Compound; Symmetry; Case; Method; Result
BaSr2Zr3O9; P-3m1; -; MACE-MPA-0 (machine-learned potential); highest phonon frequency at q = 0 for the cell used in the calculation 780.2 1/cm
Sr2Cu6P5; I4/mmm; (101) surface, 12.2 Å film; PET-OMAD-S (machine-learned potential); surface energy σ 0.90 J/m2